1. tetragonal iron vanadium oxide (FeVO₄) (I-4): r2SCAN+U density of states effective mass for electrons 4.1 m_e, effective density of states in the conduction band at 300 K 2.1e+20 cm^-3, splitting between the lowest CB and the next like-spin CB 0.04 eV, valence-band hole effective mass 7.9 m_e, valence-band density-of-states effective mass 9.2 m_e, effective density of states in the valence band at 300 K 7e+20 cm^-3
2. tetragonal Ca₃Ga₂Sn₂SiO₁₂ (I4₁/acd): r²SCAN E_hull 0.0 meV atom⁻¹, E_coh per atom 5.50 eV per atom, crystallographic density Dx 4.91 g/cm3, heat of formation with spin-orbit effects included -2.640 eV per atom
3. orthorhombic Cu₆GaSn intermetallic (Pmm2): r²SCAN reflectivity for light of wavelength 450 nm 53 %, reflectivity for light of wavelength 550 nm 33 %, reflectivity for light of wavelength 633 nm 71 %, reflectivity for light of wavelength 650 nm 76 %
4. orthorhombic palladium gallium silicide (Pd₄GaSi) (Pnma): r²SCAN DOS(EF) 0.31 per eV per atom
5. monoclinic LaSbO₃ (P2₁/m): r2SCAN+rVV10 slope of Eg versus pressure -470 meV/GPa, theoretical volumetric deformation potential of the energy gap 21.2 eV, theoretical derivative of the smallest direct gap with respect to ln V 19.1 eV, modulus of hydrostatic compression 45.2 GPa
6. rhombohedral rubidium manganese fluoride (Rb₄MnF₆) (R-3c): r2SCAN+U rubidium 4p occupation number per atom 6.0, VBM-referenced center of mass of the occupied Rb 4p partial DOS -9.91 eV, manganese 3d occupation number per atom 5.2, VBM-referenced center of mass of the occupied Mn 3d partial DOS -1.77 eV, fluorine 2p occupation number per atom 5.8, VBM-referenced center of mass of the occupied F 2p partial DOS -3.43 eV
7. Ba4YRe2O12 (R-3m): r²SCAN electric field gradient Vzz at Y -0.21 ×10²¹ V/m², Y-site field-gradient asymmetry parameter 0.00, electric field gradient Vzz at Re 3.62 ×10²¹ V/m², Re-site field-gradient asymmetry parameter 0.00, Re quadrupolar coupling constant CQ (absolute value) 170 MHz, highest Re NQR frequency 51.0 MHz
8. Hf4C3P (R-3m): r²SCAN plasma energy 4.19 eV, root-mean-square Fermi velocity 8.37 ×10⁵ m/s, ρ·λ 23.6 ×10⁻¹⁶ Ω m², lowest Drude plasma frequency 1.73 eV, ωp,max 4.98 eV, electrical resistivity times electron mean free path (ρ·λ) for transport along the best axis 16.8 ×10⁻¹⁶ Ω m²